Relaxed structures from a DFT study of the reaction O-H* + ZnEt2 → O-ZnEt* + C2H6 (first ligand exchange) on hydroxylated α-Al2O3(0001), with 5.1 terminal OH and 5.1 bridging OH per nm²

They can include metastable forms, forms that only their symmetry keeps from distorting, and reference structures, such as a clean host or a free molecule. Many lattices were held, and may come from another functional. Learned potentials proposed many of the starting structures, and made any amorphous part.

A slab (56 Al, 4 C, 38 H, 98 O and 1 Zn atoms), relaxed in r2SCAN+rVV10 with the first 56 atoms held:
197
Lattice="12.5758 0 0 -6.2879 10.891 0 0 0 30" pbc="T T F"
H 12.078 0.426 6.001
H 7.579 1.984 6.002
H 3.086 3.545 6.004
H -1.402 5.098 6.001
H 6.686 6.653 6.001
H 2.189 8.203 6
H -2.3 9.76 6
O 7.993 1.37 6.608
O 3.509 2.935 6.608
O -0.982 4.489 6.608
O 7.103 6.042 6.608
O 2.608 7.594 6.608
O -1.886 9.149 6.608
O 6.199 10.703 6.608
H 1.772 1.181 8.071
H 9.855 2.739 8.071
H 5.36 4.297 8.069
H 0.868 5.855 8.068
H -3.622 7.409 8.068
H 4.464 8.963 8.068
H -0.028 10.52 8.068
Al 7.934 1.521 8.303
Al 3.443 3.078 8.302
Al -1.048 4.634 8.303
Al 7.036 6.189 8.303
Al 2.545 7.744 8.302
Al -1.947 9.3 8.302
Al 6.138 10.856 8.303
O 1.209 1.086 8.858
O 9.294 2.642 8.858
O 4.803 4.198 8.859
O 0.311 5.755 8.858
O -4.18 7.31 8.858
O 3.904 8.866 8.857
O -0.588 10.422 8.856
O 10.981 0.625 9.012
O 3.784 1.529 9.038
O 6.489 2.181 9.012
O -0.707 3.085 9.038
O 1.997 3.737 9.012
O 7.378 4.64 9.038
O -2.493 5.293 9.012
O 2.887 6.196 9.038
O 5.591 6.848 9.012
O -1.605 7.752 9.038
O 1.1 8.405 9.012
O 6.479 9.307 9.038
O -3.392 9.96 9.012
O 1.988 10.864 9.038
Al 5.336 1.127 9.858
Al 0.844 2.683 9.858
Al 8.929 4.239 9.858
Al 4.438 5.794 9.858
Al -0.054 7.351 9.858
Al -4.545 8.906 9.858
Al 3.54 10.462 9.858
Al 2.732 0.52 10.201
Al 10.816 2.076 10.2
Al 6.325 3.632 10.201
Al 1.833 5.188 10.199
Al -2.658 6.744 10.201
Al 5.427 8.299 10.201
Al 0.935 9.856 10.201
O 4.306 0.08 11.097
O 6.745 0.549 11.128
O 9.607 0.964 11.14
O -0.186 1.635 11.095
O 2.253 2.103 11.124
O 5.117 2.519 11.14
O 7.897 3.193 11.098
O 10.337 3.661 11.127
O 0.625 4.076 11.137
O 3.407 4.748 11.095
O 5.847 5.216 11.127
O 8.709 5.63 11.142
O -1.086 6.304 11.098
O 1.354 6.772 11.126
O 4.218 7.187 11.139
O 7 7.859 11.098
O -3.136 8.326 11.128
O -0.274 8.743 11.141
O 2.508 9.416 11.097
O 4.947 9.883 11.124
O -4.764 10.298 11.138
Al 12.561 0.003 11.95
Al 8.069 1.561 11.955
Al 3.577 3.116 11.952
Al -0.913 4.672 11.951
Al 7.17 6.229 11.956
Al 2.678 7.783 11.953
Al -1.812 9.34 11.956
Al 5.405 1.031 12.459
Al 0.915 2.585 12.454
Al 8.997 4.144 12.458
Al 4.504 5.7 12.455
Al 0.015 7.255 12.458
Al -4.475 8.809 12.459
Al 3.606 10.366 12.456
O 8.355 0.073 13.275
O 11.22 0.485 13.279
O 1.086 0.955 13.313
O 3.865 1.627 13.272
O 6.731 2.047 13.289
O 9.169 2.513 13.318
O -0.624 3.184 13.264
O 2.237 3.597 13.28
O 4.678 4.069 13.312
O 7.459 4.739 13.282
O -2.256 5.157 13.289
O 0.189 5.622 13.314
O 2.968 6.297 13.269
O 5.831 6.709 13.285
O 8.271 7.177 13.322
O -1.523 7.851 13.277
O 1.339 8.268 13.286
O 3.779 8.735 13.314
O 6.56 9.406 13.268
O -3.151 9.821 13.284
O -0.71 10.291 13.319
Al 2.658 0.514 14.221
Al 10.748 2.064 14.208
Al 6.244 3.631 14.213
Al 1.764 5.181 14.218
Al -2.731 6.741 14.226
Al 5.352 8.295 14.211
Al 0.861 9.851 14.223
Al 3.643 3.021 14.544
Al -0.839 4.578 14.54
Al 2.748 7.691 14.547
Al -6.234 10.798 14.542
Al 8.137 1.466 14.551
Al 7.234 6.137 14.554
Al -1.744 9.245 14.552
O 6.983 0.42 15.412
O 9.688 1.06 15.374
O 2.492 1.973 15.407
O 5.199 2.618 15.367
O -1.988 3.518 15.386
O 0.703 4.17 15.375
O 6.084 5.085 15.417
O 8.781 5.729 15.394
O 1.597 6.637 15.399
O 4.301 7.283 15.373
O -2.9 8.194 15.408
O -0.194 8.838 15.381
O 5.188 9.747 15.398
O -4.687 10.396 15.37
O -0.318 1.501 15.535
O 3.268 4.618 15.525
O 6.869 7.734 15.547
O -2.118 10.842 15.544
O 7.779 3.064 15.581
O -1.216 6.171 15.55
O 2.379 9.287 15.552
Al 5.526 1.069 16.113
Al 1.037 2.62 16.109
Al 9.151 4.177 16.088
Al 4.621 5.73 16.112
Al 0.15 7.286 16.112
Al -4.348 8.853 16.116
Al 3.742 10.403 16.109
H 11.721 1.39 16.34
H 2.747 4.513 16.341
H 6.299 7.658 16.331
H 1.827 9.184 16.348
H 7.198 2.947 16.352
H -1.746 6.057 16.359
H -2.648 10.735 16.355
O 5.354 1.175 17.796
O 0.878 2.714 17.802
O 9.3 4.258 17.809
O 4.381 5.761 17.792
O 0.076 7.371 17.809
O -4.463 9.001 17.802
O 3.67 10.539 17.802
H 9.929 3.635 18.19
H 1.314 2.118 18.411
H 0.569 6.79 18.388
H -4.114 8.384 18.447
H 4.108 9.951 18.418
H 5.931 0.785 18.453
H 4.969 5.4 18.456
H 7 6.321 18.487
H 7.979 1.597 18.619
Zn 7.584 3.997 19.359
C 7.165 5.898 19.488
C 7.921 2.092 19.6
H -3.315 6.529 19.562
H 10.103 2.212 19.855
H 7.077 1.632 20.13
H 6.248 6.099 20.057
C 8.343 6.627 20.153
H -4.432 7.698 20.302
C 9.22 1.806 20.364
H 9.404 0.731 20.468
H 8.569 6.225 21.146
H 9.208 2.238 21.369

A slab (56 Al, 4 C, 38 H, 98 O and 1 Zn atoms), relaxed in r2SCAN+rVV10 with the first 56 atoms held:
197
Lattice="12.5758 0 0 -6.2879 10.891 0 0 0 30" pbc="T T F"
H 12.078 0.426 6.001
H 7.579 1.984 6.002
H 3.086 3.545 6.004
H -1.402 5.098 6.001
H 6.686 6.653 6.001
H 2.189 8.203 6
H -2.3 9.76 6
O 7.993 1.37 6.608
O 3.509 2.935 6.608
O -0.982 4.489 6.608
O 7.103 6.042 6.608
O 2.608 7.594 6.608
O -1.886 9.149 6.608
O 6.199 10.703 6.608
H 1.772 1.181 8.071
H 9.855 2.739 8.071
H 5.36 4.297 8.069
H 0.868 5.855 8.068
H -3.622 7.409 8.068
H 4.464 8.963 8.068
H -0.028 10.52 8.068
Al 7.934 1.521 8.303
Al 3.443 3.078 8.302
Al -1.048 4.634 8.303
Al 7.036 6.189 8.303
Al 2.545 7.744 8.302
Al -1.947 9.3 8.302
Al 6.138 10.856 8.303
O 1.209 1.086 8.858
O 9.294 2.642 8.858
O 4.803 4.198 8.859
O 0.311 5.755 8.858
O -4.18 7.31 8.858
O 3.904 8.866 8.857
O -0.588 10.422 8.856
O 10.981 0.625 9.012
O 3.784 1.529 9.038
O 6.489 2.181 9.012
O -0.707 3.085 9.038
O 1.997 3.737 9.012
O 7.378 4.64 9.038
O -2.493 5.293 9.012
O 2.887 6.196 9.038
O 5.591 6.848 9.012
O -1.605 7.752 9.038
O 1.1 8.405 9.012
O 6.479 9.307 9.038
O -3.392 9.96 9.012
O 1.988 10.864 9.038
Al 5.336 1.127 9.858
Al 0.844 2.683 9.858
Al 8.929 4.239 9.858
Al 4.438 5.794 9.858
Al -0.054 7.351 9.858
Al -4.545 8.906 9.858
Al 3.54 10.462 9.858
Al 2.732 0.523 10.202
Al 10.813 2.076 10.204
Al 6.325 3.629 10.203
Al 1.834 5.186 10.202
Al -2.658 6.745 10.196
Al 5.422 8.3 10.198
Al 0.935 9.86 10.2
O 4.302 0.082 11.098
O 6.745 0.548 11.126
O 9.607 0.958 11.139
O -0.186 1.636 11.107
O 2.252 2.103 11.134
O 5.114 2.519 11.139
O 7.898 3.191 11.096
O 10.34 3.664 11.121
O 0.624 4.074 11.143
O 3.405 4.744 11.104
O 5.84 5.214 11.116
O 8.711 5.636 11.13
O -1.086 6.305 11.098
O 1.354 6.77 11.127
O 4.215 7.187 11.135
O 6.998 7.864 11.091
O -3.135 8.334 11.123
O -0.273 8.742 11.137
O 2.507 9.416 11.097
O 4.949 9.883 11.13
O -4.766 10.301 11.143
Al 7.166 6.224 11.928
Al 2.681 7.784 11.946
Al -1.809 9.345 11.949
Al 12.556 0.003 11.96
Al 8.068 1.559 11.978
Al 3.585 3.113 11.966
Al -0.917 4.672 11.951
Al -4.476 8.821 12.444
Al 5.409 1.043 12.461
Al 0.916 2.582 12.465
Al 8.984 4.136 12.451
Al 4.506 5.676 12.464
Al 0.016 7.258 12.452
Al 3.599 10.378 12.456
O 7.449 4.758 13.25
O 8.365 0.084 13.291
O 11.224 0.486 13.294
O 1.094 0.948 13.346
O 3.863 1.631 13.277
O 6.72 2.033 13.289
O 9.194 2.499 13.277
O -0.626 3.184 13.285
O 2.233 3.601 13.295
O 4.691 4.065 13.345
O -2.265 5.152 13.285
O 0.179 5.624 13.316
O 2.965 6.296 13.275
O 5.817 6.72 13.261
O 8.268 7.199 13.295
O -1.523 7.857 13.267
O 1.337 8.269 13.286
O 3.773 8.741 13.31
O 6.567 9.418 13.279
O -3.16 9.825 13.297
O -0.706 10.29 13.308
Al 2.679 0.516 14.243
Al 10.729 2.073 14.207
Al 1.75 5.185 14.209
Al -2.737 6.745 14.186
Al 5.338 8.303 14.182
Al 0.869 9.874 14.214
Al 6.314 3.594 14.341
Al 7.205 6.14 14.485
Al 2.732 7.692 14.538
Al -1.726 9.261 14.537
Al 8.125 1.531 14.602
Al 3.649 3.028 14.551
Al -0.861 4.576 14.551
Al -6.232 10.805 14.562
O 6.995 0.409 15.43
O 9.7 1.068 15.399
O 2.484 1.973 15.412
O 5.152 2.633 15.424
O -2.025 3.539 15.424
O 0.692 4.182 15.388
O 6.083 5.127 15.419
O 8.747 5.787 15.351
O 1.587 6.638 15.407
O 4.286 7.3 15.376
O -2.871 8.197 15.394
O -0.189 8.841 15.382
O 5.187 9.748 15.406
O 7.751 3.074 15.457
O -1.232 6.167 15.537
O 6.824 7.744 15.467
O 2.373 9.284 15.543
O -4.689 10.376 15.461
O -2.095 10.865 15.504
O -0.314 1.512 15.564
O 3.26 4.629 15.564
Al 9.001 4.162 15.961
Al -4.356 8.766 16.034
Al 5.572 1.112 16.138
Al 1.039 2.633 16.11
Al 4.617 5.745 16.097
Al 0.126 7.282 16.099
Al 3.728 10.395 16.096
H 6.23 7.645 16.23
H 11.666 1.428 16.328
H 2.674 4.541 16.335
H -1.781 6.018 16.327
H 1.787 9.201 16.315
H -2.576 10.761 16.341
O 9.131 4.751 17.669
O -4.396 8.219 17.721
O 5.225 0.98 17.813
O 0.976 2.755 17.817
O 4.6 5.922 17.805
O 0.034 7.348 17.807
O 3.687 10.443 17.811
H 0.522 6.728 18.35
H 3.979 9.692 18.329
H 5.777 0.475 18.41
H 1.512 2.199 18.384
H 9.398 4.131 18.362
H 4.897 5.223 18.391
H -4.82 8.712 18.429
H 7.642 2.574 18.505
Zn 8.089 6.212 18.456
H 8.131 0.903 18.774
H 10.181 2.324 18.819
C 8.085 1.891 19.237
C 9.483 2.316 19.664
H 6.104 6.906 19.785
H 7.402 1.849 20.09
H 9.49 3.302 20.15
C 7.041 6.426 20.091
H 9.909 1.617 20.388
H 6.767 5.438 20.477
H -4.527 8.236 20.822
C 7.743 7.246 21.177
H 8.648 6.752 21.542
H 7.091 7.409 22.043

A slab (56 Al, 4 C, 38 H, 98 O and 1 Zn atoms), relaxed in r2SCAN+rVV10 with the first 56 atoms held:
197
Lattice="12.5758 0 0 -6.2879 10.891 0 0 0 30" pbc="T T F"
H 12.078 0.426 6
H 7.579 1.984 6.002
H 3.086 3.545 6.004
H -1.402 5.098 6.001
H 6.686 6.653 6.001
H 2.189 8.203 6
H -2.3 9.76 6
O 7.993 1.371 6.608
O 3.509 2.935 6.607
O -0.982 4.489 6.608
O 7.103 6.043 6.608
O 2.608 7.594 6.608
O -1.886 9.149 6.608
O 6.199 10.703 6.608
H 1.772 1.181 8.071
H 9.855 2.739 8.071
H 5.36 4.297 8.069
H 0.868 5.855 8.068
H -3.622 7.409 8.069
H 4.464 8.963 8.069
H -0.028 10.52 8.068
Al 7.934 1.521 8.303
Al 3.443 3.078 8.303
Al -1.048 4.633 8.303
Al 7.036 6.189 8.303
Al 2.545 7.744 8.303
Al -1.947 9.3 8.302
Al 6.138 10.855 8.303
O 1.209 1.086 8.858
O 9.293 2.642 8.858
O 4.803 4.198 8.859
O 0.311 5.755 8.858
O -4.18 7.31 8.858
O 3.904 8.866 8.857
O -0.588 10.422 8.857
O 10.981 0.625 9.012
O 3.784 1.529 9.037
O 6.489 2.181 9.012
O -0.707 3.085 9.038
O 1.997 3.737 9.011
O 7.378 4.64 9.038
O -2.493 5.293 9.012
O 2.887 6.196 9.038
O 5.591 6.848 9.012
O -1.605 7.752 9.038
O 1.1 8.405 9.012
O 6.479 9.307 9.038
O -3.392 9.96 9.012
O 1.988 10.864 9.038
Al 5.336 1.127 9.858
Al 0.844 2.683 9.858
Al 8.929 4.239 9.858
Al 4.438 5.794 9.858
Al -0.054 7.351 9.858
Al -4.545 8.906 9.858
Al 3.539 10.462 9.858
Al 2.732 0.52 10.201
Al 10.816 2.076 10.2
Al 6.324 3.633 10.201
Al 1.834 5.188 10.2
Al -2.658 6.744 10.201
Al 5.427 8.299 10.201
Al 0.935 9.856 10.2
O 4.305 0.081 11.096
O 6.744 0.549 11.125
O 9.607 0.964 11.138
O -0.186 1.636 11.093
O 2.254 2.106 11.125
O 5.116 2.519 11.14
O 7.898 3.193 11.097
O 10.337 3.661 11.126
O 0.626 4.076 11.138
O 3.408 4.748 11.096
O 5.848 5.215 11.128
O 8.709 5.63 11.143
O -1.086 6.304 11.097
O 1.353 6.773 11.125
O 4.219 7.187 11.139
O 7.002 7.858 11.098
O -3.137 8.326 11.128
O -0.275 8.743 11.14
O 2.508 9.415 11.094
O 4.947 9.883 11.123
O -4.764 10.298 11.137
Al 12.562 0.004 11.948
Al 8.068 1.561 11.951
Al 3.578 3.117 11.955
Al -0.913 4.672 11.952
Al 7.17 6.227 11.958
Al 2.679 7.784 11.951
Al -1.813 9.34 11.956
Al 5.404 1.032 12.457
Al 0.916 2.588 12.454
Al 8.997 4.144 12.457
Al 4.506 5.7 12.458
Al 0.013 7.256 12.458
Al -4.475 8.808 12.46
Al 3.607 10.366 12.454
O 8.355 0.071 13.268
O 11.221 0.487 13.277
O 1.085 0.957 13.308
O 3.865 1.629 13.272
O 6.73 2.045 13.284
O 9.17 2.512 13.313
O -0.623 3.185 13.265
O 2.239 3.601 13.285
O 4.678 4.069 13.317
O 7.463 4.739 13.283
O -2.257 5.156 13.293
O 0.187 5.623 13.314
O 2.965 6.296 13.267
O 5.834 6.71 13.284
O 8.273 7.175 13.327
O -1.526 7.85 13.277
O 1.339 8.269 13.284
O 3.778 8.736 13.309
O 6.559 9.405 13.265
O -3.151 9.822 13.284
O -0.713 10.291 13.315
Al 2.656 0.517 14.213
Al 10.747 2.065 14.206
Al 6.246 3.628 14.218
Al 1.762 5.185 14.213
Al -2.731 6.739 14.228
Al 5.35 8.295 14.21
Al 0.858 9.85 14.215
Al 8.136 1.462 14.542
Al -0.838 4.578 14.543
Al 2.746 7.693 14.545
Al -6.234 10.799 14.54
Al 3.646 3.024 14.553
Al 7.236 6.135 14.559
Al -1.747 9.245 14.552
O 6.984 0.412 15.399
O 9.686 1.061 15.365
O 2.492 1.971 15.404
O 5.197 2.611 15.373
O -1.984 3.515 15.388
O 0.709 4.17 15.373
O 6.083 5.08 15.41
O 8.787 5.72 15.408
O 1.594 6.637 15.396
O 4.297 7.286 15.357
O -2.903 8.193 15.411
O -0.193 8.838 15.372
O 5.186 9.748 15.391
O -4.686 10.396 15.358
O -0.315 1.499 15.542
O 7.767 3.055 15.56
O 3.283 4.62 15.561
O -1.211 6.171 15.558
O 6.872 7.727 15.562
O 2.385 9.285 15.563
O -2.114 10.838 15.556
Al 5.535 1.063 16.112
Al 1.041 2.62 16.11
Al 9.142 4.152 16.083
Al 4.637 5.751 16.118
Al 0.151 7.293 16.113
Al -4.352 8.86 16.12
Al 3.745 10.409 16.11
H 11.721 1.382 16.344
H 2.719 4.525 16.347
H 7.211 2.943 16.353
H -1.76 6.074 16.356
H 6.313 7.632 16.355
H 1.825 9.18 16.353
H -2.663 10.734 16.354
O 5.458 1.204 17.803
O 0.918 2.742 17.804
O 9.19 4.139 17.806
O 4.565 5.97 17.8
O 0.083 7.453 17.803
O -4.465 9.057 17.801
O 3.716 10.599 17.801
H 9.724 3.468 18.241
H 5.895 0.631 18.433
H 1.337 2.141 18.421
H 4.975 5.39 18.446
H 0.433 6.83 18.44
H -4.052 8.482 18.45
H 4.132 9.994 18.417
H 6.187 3.867 18.59
H -2.73 7.065 18.569
Zn 8.063 5.418 19.36
C 6.581 4.167 19.574
C -3.069 6.718 19.558
H -1.464 5.237 19.718
H 7.822 2.372 19.755
H 5.745 4.617 20.127
H -3.388 7.61 20.114
C 7.03 2.892 20.304
C -1.862 6.093 20.274
H 6.206 2.179 20.428
H -1.041 6.81 20.395
H 7.421 3.11 21.303
H -2.122 5.732 21.274

A slab (56 Al, 4 C, 38 H, 98 O and 1 Zn atoms), relaxed in r2SCAN+rVV10 with the first 56 atoms held:
197
Lattice="12.5758 0 0 -6.2879 10.891 0 0 0 30" pbc="T T F"
H 12.078 0.426 6
H 7.579 1.984 6.002
H 3.086 3.545 6.004
H -1.402 5.098 6.001
H 6.686 6.653 6.001
H 2.189 8.203 6
H -2.3 9.76 6
O 7.993 1.371 6.608
O 3.509 2.935 6.607
O -0.982 4.489 6.608
O 7.103 6.043 6.608
O 2.608 7.594 6.608
O -1.886 9.149 6.608
O 6.199 10.703 6.608
H 1.772 1.181 8.071
H 9.855 2.739 8.071
H 5.36 4.297 8.069
H 0.868 5.855 8.068
H -3.622 7.409 8.069
H 4.464 8.963 8.069
H -0.028 10.52 8.068
Al 7.934 1.521 8.303
Al 3.443 3.078 8.303
Al -1.048 4.633 8.303
Al 7.036 6.189 8.303
Al 2.545 7.744 8.303
Al -1.947 9.3 8.302
Al 6.138 10.855 8.303
O 1.209 1.086 8.858
O 9.293 2.642 8.858
O 4.803 4.198 8.859
O 0.311 5.755 8.858
O -4.18 7.31 8.858
O 3.904 8.866 8.857
O -0.588 10.422 8.857
O 10.981 0.625 9.012
O 3.784 1.529 9.037
O 6.489 2.181 9.012
O -0.707 3.085 9.038
O 1.997 3.737 9.011
O 7.378 4.64 9.038
O -2.493 5.293 9.012
O 2.887 6.196 9.038
O 5.591 6.848 9.012
O -1.605 7.752 9.038
O 1.1 8.405 9.012
O 6.479 9.307 9.038
O -3.392 9.96 9.012
O 1.988 10.864 9.038
Al 5.336 1.127 9.858
Al 0.844 2.683 9.858
Al 8.929 4.239 9.858
Al 4.438 5.794 9.858
Al -0.054 7.351 9.858
Al -4.545 8.906 9.858
Al 3.539 10.462 9.858
Al 2.732 0.52 10.201
Al 10.815 2.077 10.199
Al 6.324 3.633 10.202
Al 1.833 5.188 10.199
Al -2.658 6.744 10.202
Al 5.428 8.299 10.202
Al 0.935 9.856 10.2
O 4.307 0.08 11.095
O 6.744 0.549 11.125
O 9.605 0.964 11.138
O -0.188 1.637 11.091
O 2.253 2.105 11.121
O 5.116 2.52 11.139
O 7.897 3.194 11.099
O 10.336 3.66 11.126
O 0.624 4.075 11.138
O 3.409 4.749 11.095
O 5.849 5.218 11.132
O 8.709 5.63 11.144
O -1.084 6.302 11.096
O 1.355 6.771 11.126
O 4.221 7.187 11.142
O 7.001 7.857 11.099
O -3.137 8.326 11.127
O -0.272 8.743 11.138
O 2.508 9.414 11.095
O 4.946 9.884 11.122
O -4.764 10.298 11.136
Al 12.561 0.006 11.943
Al 8.067 1.561 11.952
Al 3.577 3.117 11.95
Al -0.915 4.671 11.953
Al 7.173 6.229 11.964
Al 2.679 7.782 11.954
Al -1.811 9.338 11.954
Al 5.405 1.031 12.457
Al 0.912 2.589 12.452
Al 8.995 4.143 12.459
Al 4.508 5.7 12.46
Al 0.017 7.253 12.457
Al -4.474 8.811 12.46
Al 3.605 10.366 12.453
O 8.355 0.07 13.27
O 11.216 0.488 13.277
O 1.081 0.959 13.297
O 3.864 1.625 13.27
O 6.73 2.045 13.283
O 9.168 2.511 13.318
O -0.628 3.183 13.269
O 2.238 3.599 13.278
O 4.681 4.07 13.315
O 7.462 4.742 13.29
O -2.256 5.154 13.289
O 0.189 5.621 13.315
O 2.969 6.296 13.272
O 5.835 6.714 13.3
O 8.27 7.177 13.327
O -1.521 7.85 13.267
O 1.341 8.266 13.285
O 3.777 8.735 13.312
O 6.552 9.403 13.257
O -3.147 9.824 13.28
O -0.71 10.29 13.316
Al 2.651 0.517 14.213
Al 10.742 2.067 14.213
Al 6.247 3.628 14.221
Al 1.763 5.179 14.219
Al -2.726 6.737 14.216
Al 5.348 8.301 14.206
Al 0.86 9.848 14.215
Al 8.132 1.46 14.544
Al 3.644 3.019 14.542
Al -0.841 4.575 14.546
Al 2.75 7.689 14.55
Al -1.739 9.246 14.55
Al 6.332 10.804 14.526
Al 7.242 6.144 14.573
O -4.701 10.399 15.324
O 6.977 0.41 15.4
O 9.682 1.058 15.375
O 2.49 1.97 15.395
O 5.193 2.61 15.364
O -1.995 3.521 15.4
O 0.704 4.165 15.375
O 6.089 5.086 15.427
O 8.794 5.72 15.404
O 1.6 6.635 15.403
O 4.308 7.286 15.374
O -2.895 8.179 15.385
O -0.188 8.831 15.373
O 5.188 9.746 15.387
O -0.321 1.502 15.537
O 3.272 4.616 15.531
O -1.209 6.17 15.546
O 7.762 3.051 15.56
O 6.912 7.743 15.62
O 2.384 9.284 15.558
O -2.116 10.817 15.587
Al 5.524 1.062 16.113
Al 1.041 2.614 16.11
Al 9.128 4.158 16.096
Al 4.624 5.732 16.114
Al 0.151 7.285 16.112
Al -4.303 8.9 16.11
Al 3.746 10.401 16.107
H 11.724 1.383 16.344
H 7.207 2.921 16.35
H 2.746 4.51 16.344
H -1.761 6.077 16.341
H 1.821 9.186 16.346
H 6.312 7.646 16.379
H -2.632 10.652 16.406
O -4.049 9.391 17.723
O 5.489 1.265 17.8
O 0.92 2.709 17.805
O 9.12 4.143 17.827
O 4.401 5.805 17.797
O 0.052 7.397 17.808
O 3.721 10.546 17.801
H 7.733 6.733 18.116
H 9.563 3.393 18.24
H 5.948 0.725 18.442
H 1.358 2.101 18.4
H 0.501 6.804 18.41
H -3.707 8.822 18.415
H 4.116 9.926 18.414
H 4.928 5.354 18.457
H 8.173 1.595 18.571
C 7.408 6.52 19.145
H 6.385 6.902 19.235
Zn 7.527 4.591 19.431
C 8.274 1.727 19.653
H 9.333 1.943 19.845
H -3.197 7.034 19.963
H 8.092 0.739 20.098
H 6.301 2.51 20.07
C 8.319 7.243 20.149
H -4.39 8.334 20.144
C 7.348 2.811 20.205
H 8.118 6.929 21.178
H 7.486 2.9 21.29

A slab (56 Al, 4 C, 38 H, 98 O and 1 Zn atoms), relaxed in r2SCAN+rVV10 with the first 56 atoms held:
197
Lattice="12.5758 0 0 -6.2879 10.891 0 0 0 30" pbc="T T F"
H 12.078 0.426 6
H 7.579 1.984 6.002
H 3.086 3.545 6.004
H -1.402 5.098 6.001
H 6.686 6.653 6.001
H 2.189 8.203 6
H -2.3 9.76 6
O 7.993 1.371 6.608
O 3.509 2.935 6.607
O -0.982 4.489 6.608
O 7.103 6.043 6.608
O 2.608 7.594 6.608
O -1.886 9.149 6.608
O 6.199 10.703 6.608
H 1.772 1.181 8.071
H 9.855 2.739 8.071
H 5.36 4.297 8.069
H 0.868 5.855 8.068
H -3.622 7.409 8.069
H 4.464 8.963 8.069
H -0.028 10.52 8.068
Al 7.934 1.521 8.303
Al 3.443 3.078 8.303
Al -1.048 4.633 8.303
Al 7.036 6.189 8.303
Al 2.545 7.744 8.303
Al -1.947 9.3 8.302
Al 6.138 10.855 8.303
O 1.209 1.086 8.858
O 9.293 2.642 8.858
O 4.803 4.198 8.859
O 0.311 5.755 8.858
O -4.18 7.31 8.858
O 3.904 8.866 8.857
O -0.588 10.422 8.857
O 10.981 0.625 9.012
O 3.784 1.529 9.037
O 6.489 2.181 9.012
O -0.707 3.085 9.038
O 1.997 3.737 9.011
O 7.378 4.64 9.038
O -2.493 5.293 9.012
O 2.887 6.196 9.038
O 5.591 6.848 9.012
O -1.605 7.752 9.038
O 1.1 8.405 9.012
O 6.479 9.307 9.038
O -3.392 9.96 9.012
O 1.988 10.864 9.038
Al 5.336 1.127 9.858
Al 0.844 2.683 9.858
Al 8.929 4.239 9.858
Al 4.438 5.794 9.858
Al -0.054 7.351 9.858
Al -4.545 8.906 9.858
Al 3.539 10.462 9.858
Al 2.731 0.521 10.201
Al 10.816 2.076 10.201
Al 6.324 3.632 10.201
Al 1.834 5.188 10.201
Al -2.658 6.744 10.201
Al 5.426 8.3 10.201
Al 0.935 9.856 10.2
O 4.304 0.082 11.094
O 6.744 0.55 11.125
O 9.606 0.965 11.139
O -0.186 1.638 11.093
O 2.255 2.106 11.127
O 5.116 2.52 11.141
O 7.899 3.193 11.097
O 10.338 3.662 11.129
O 0.626 4.076 11.14
O 3.409 4.746 11.098
O 5.847 5.214 11.128
O 8.711 5.63 11.142
O -1.086 6.303 11.098
O 1.353 6.772 11.125
O 4.219 7.187 11.138
O 7.001 7.857 11.097
O -3.138 8.325 11.124
O -0.276 8.742 11.139
O 2.507 9.416 11.095
O 4.946 9.884 11.122
O -4.766 10.298 11.135
Al 12.56 0.005 11.947
Al -1.816 9.341 11.949
Al 8.068 1.561 11.951
Al 3.578 3.115 11.961
Al -0.912 4.672 11.956
Al 7.171 6.226 11.955
Al 2.679 7.784 11.952
Al 5.403 1.031 12.456
Al 0.916 2.588 12.457
Al 9.001 4.144 12.457
Al 4.506 5.699 12.458
Al 0.013 7.257 12.458
Al -4.479 8.808 12.456
Al 3.605 10.365 12.455
O 8.353 0.071 13.274
O 11.218 0.488 13.275
O 1.086 0.957 13.306
O 3.869 1.633 13.279
O 6.729 2.045 13.284
O 9.17 2.514 13.318
O -0.624 3.187 13.271
O 2.241 3.603 13.29
O 4.678 4.067 13.325
O 7.464 4.74 13.277
O -2.256 5.157 13.3
O 0.185 5.623 13.315
O 2.967 6.295 13.265
O 5.833 6.709 13.283
O 8.272 7.176 13.324
O -1.531 7.846 13.274
O 1.338 8.27 13.283
O 3.777 8.735 13.309
O 6.555 9.404 13.263
O -3.155 9.818 13.274
O -0.713 10.29 13.307
Al 2.657 0.514 14.218
Al 10.747 2.066 14.212
Al 6.251 3.627 14.209
Al 1.762 5.187 14.209
Al -2.734 6.741 14.228
Al 5.349 8.295 14.214
Al 0.854 9.851 14.221
Al 8.133 1.462 14.545
Al 2.747 7.692 14.544
Al -1.757 9.241 14.538
Al 6.334 10.8 14.534
Al 3.651 3.026 14.567
Al -0.832 4.582 14.551
Al 7.235 6.137 14.552
O 6.978 0.422 15.408
O 9.682 1.063 15.37
O 2.493 1.973 15.407
O 5.212 2.61 15.397
O -1.981 3.522 15.402
O 0.717 4.167 15.377
O 6.089 5.073 15.4
O 8.785 5.727 15.404
O 1.594 6.633 15.384
O 4.295 7.283 15.361
O -2.91 8.195 15.413
O -0.207 8.841 15.36
O 5.178 9.751 15.39
O -4.697 10.398 15.352
O -0.323 1.501 15.528
O -2.141 10.83 15.504
O 7.773 3.067 15.551
O 3.297 4.623 15.587
O -1.197 6.176 15.581
O 6.865 7.724 15.557
O 2.377 9.279 15.568
Al 5.503 1.03 16.103
Al 1.037 2.612 16.11
Al 9.141 4.162 16.079
Al 4.656 5.755 16.123
Al 0.17 7.309 16.116
Al -4.365 8.866 16.112
Al 3.737 10.408 16.112
H 11.731 1.379 16.342
H 7.177 2.99 16.315
H 2.695 4.55 16.349
H -2.629 10.73 16.344
H -1.747 6.061 16.376
H 6.318 7.623 16.358
H 1.845 9.147 16.374
O 5.165 0.787 17.751
O 0.871 2.674 17.803
O 9.166 4.18 17.809
O 4.734 6.001 17.805
O 0.36 7.41 17.798
O -4.524 9.069 17.789
O 3.698 10.596 17.804
H -2.695 7.049 18.122
H 6.097 3.351 18.239
H 9.791 3.598 18.251
H 1.284 2.051 18.401
H 5.113 5.371 18.423
H -0.184 7.942 18.379
H 4.086 9.972 18.418
H 5.486 1.287 18.501
H -4.198 8.484 18.472
H 7.943 1.969 19.223
C -2.523 6.895 19.197
C 6.446 3.58 19.26
Zn 7.719 5.071 19.303
H -1.801 6.079 19.281
H -2.028 7.804 19.571
H 5.537 3.801 19.834
C 7.151 2.355 19.873
C 8.757 6.588 19.952
H 8.103 7.469 20.012
H 6.478 1.513 20.087
H 7.617 2.599 20.834
H -3.574 6.377 21.002
